Calculated properties

- α-cristobalite SiO2(101) with 4.9 × 10¹⁴ NH2 cm⁻², etch step (*O)2SiF2 + HF(g) + H2O(g) → (*O)SiF3 + *OH + H2O(g) (HF breaking the Si-O back bond, with H2O as the proton's relay; once the site has reacted with 1 HF), 1.63 nm² surface cell: HSE06-D3(BJ)//r²SCAN+rVV10 with a CCSD(T) cluster correction (remark: r2SCAN+rVV10 missed its lab check on barriers; the surface is metastable, as it has a lower form) activation barrier (from the adsorbed state) 1.42 eV, transition-state energy (relative to the separated reactants) 0.26 eV, reverse barrier (from the adsorbed products) 0.99 eV
- a-Si2N2O (1.7 NH2 nm⁻², 3.4 OH nm⁻², 3.4 NH nm⁻²), etch step (*NH)(*O)SiF2 + HCl(g) → (*NH)SiClF2 + *OH (HCl breaking the Si-O back bond; once the site has reacted with 1 HF), the Si atom with initial neighbours F 1.58 Å, F 1.60 Å, O 1.62 Å, N 1.68 Å, cleaving its 1.62 Å bond, 1.18 nm² slab cell: r²SCAN+rVV10 (remark: this method missed its lab check on barriers; a higher saddle may lie on the way; a proton is already shared or passed in the adsorbed state; its edge-sharing tetrahedra may be unusually reactive; one patch of a glass that a learned potential made; one site of one small amorphous model; the saddle covers only a later part of the step; the surface is metastable, as it has a lower form) activation barrier (from the adsorbed state) 1.97 eV
- pristine Ta(110) surface, reaction F* + BF2* → BF3 (ligand's removal by a reducing agent's fragment; following BF3 → BF2* + F*; the grafted B is bonded to three Ta of the surface), 1.23 nm² surface cell: RPBE//r²SCAN+rVV10 (remark: not checked against measurements) activation barrier 0.63 eV, reverse barrier (from the adsorbed products) 0.11 eV
- clean (110) surface of GaSb, reaction Al(CH3)3(g) → Al(CH3)2* + CH3* (dissociative adsorption; Al(CH3)2 goes to the Sb atom and CH3 to the Ga atom) at two bonded surface atoms (bare Ga and bare Sb), 1.58 nm² surface cell: HSE06-D3(BJ)//r²SCAN+rVV10 (remark: r2SCAN+rVV10 missed its lab check on barriers) activation barrier (from the adsorbed state) 0.14 eV, transition-state energy (relative to the separated reactants) -0.89 eV, reverse barrier 0.47 eV, overall barrier (largest rise from any state to a later one) 0.14 eV
- otherwise H-terminated Ge(001)-(2×1), reaction SnH4(g) → SnH3* + H* (dissociative adsorption; SnH3 goes to the Sn atom and H to the Ge atom) at the two atoms of one dimer (bare Ge and bare Sn), 2.56 nm² surface cell: r²SCAN+rVV10 (remark: this method missed its lab check on barriers; the saddle covers only part of the step) activation barrier (from the adsorbed state) 0.20 eV, transition-state energy (relative to the separated reactants) -0.35 eV
- fluorine-terminated silicon (110) with one Si-F bond per top-layer atom, etch step F2(g) → F (on the site's own Si and its neighbour Si) + F (on the site's own Si), with the surface's Si-Si parted (the first reaction of F2 near the Si-Si back bond of (*Si)(*SiF)SiF2; once the site has reacted with 1 F2), 1.25 nm² surface cell: HSE06-D3(BJ)//r²SCAN+rVV10 with a ωB97M-V cluster correction (remark: r2SCAN+rVV10 missed its lab check on barriers; another bond may react more easily) activation barrier (from the adsorbed state) 0.22 eV, transition-state energy (relative to the separated reactants) 0.12 eV, reverse barrier 7.45 eV, overall barrier (largest rise from any state to a later one) 0.22 eV
- hydroxylated alpha-Al2O3 (0001) surface with 15.3 bridging OH groups per square nanometre, reaction O-H* + (O)2Al(OiPr)* → (O)3Al* + iPrOH (later ligand exchange; following O-H* + AlMe2(OiPr) → O-AlMe(OiPr)* + CH4 and then O-H* + O-AlMe(OiPr)* → (O)2Al(OiPr)* + CH4; the grafted Al is bonded to two O and one OH of the surface), 1.37 nm² surface cell: ωB97M-V//r²SCAN+rVV10 (remark: r2SCAN+rVV10 missed its lab check on barriers) activation barrier 0.83 eV, reverse barrier (from the adsorbed products) 0.43 eV, overall barrier (largest rise from any state to a later one, desorption included) 1.89 eV
- β-Si3N4(0001) with 6.0 NH2 and 6.0 NH per nm², reaction N-WCl4* + N2H4 → N-WCl3(NHNH2)* + HCl (co-reactant's ligand exchange; following N-H* + WCl5 → N-WCl4* + HCl; the grafted W is bonded to one N of the surface; one surface proton has also moved), 1.50 nm² cell: r²SCAN+rVV10 (remark: this method missed its lab check on barriers; a lower path may exist) activation barrier (from the adsorbed state) 1.23 eV, transition-state energy (relative to the separated reactants) 0.12 eV, reverse barrier (from an intermediate) 0.93 eV, overall barrier (largest rise from any state to a later one, desorption included) 1.67 eV
- glassy TiO2, reaction Ti-O + CH3OH → Ti-OCH3 + H-O of one molecule with one Ti-O bond, single site chosen for a low-energy product: bond length 1.93 Å, Ti under attack with 5 O neighbors, departing O with 2 Ti neighbors and a bond angle of 155°: r²SCAN on r²SCAN+rVV10 geometries (remark: barely checked against measurements; a learned potential made the glass; other bonds change too; probably about 0.2 eV too low, to judge by coupled cluster on molecules; the search is unsure in glasses with a metal; the attacked bond doesn't fully break) activation barrier (from the molecule's lowest state beside the bond) 1.35 eV
- clean GaP(110) slab, etch step (*Cl)2(*PH)GaCl → the surface without it + GaCl3(g) (GaCl3 leaving; once the site has reacted with 3 HCl), 1.25 nm² surface cell: r²SCAN+rVV10 (remark: not checked against measurements; no saddle was found) activation barrier 1.86 eV
- hydrogen-terminated germanium (111) with one Ge-H bond per top-layer atom, etch step (*Ge)SiI3 + HF(g) → *GeH + SiI3F(g) (HF breaking the last Si-Ge back bond), 1.25 nm² surface cell: RPBE//r²SCAN+rVV10 (remark: r2SCAN+rVV10 missed its lab check on barriers; a lower path may exist) activation barrier (from the adsorbed state) 1.87 eV, transition-state energy (relative to the separated reactants) 1.85 eV, reverse barrier (from the adsorbed products) 3.01 eV
- H-terminated diamond(111), reaction NH2(g) + H* → NH3(g) (abstraction by a radical) at a surface C atom, 0.88 nm² surface cell: HSE06-D3(BJ)//r²SCAN+rVV10 with a CCSD(T) cluster correction (remark: r2SCAN+rVV10 missed its lab check on barriers) activation barrier (from the adsorbed state) 0.36 eV, transition-state energy (relative to the separated reactants) 0.25 eV, reverse barrier (from the adsorbed products) 0.74 eV, overall barrier (largest rise from any state to a later one, desorption included) 0.36 eV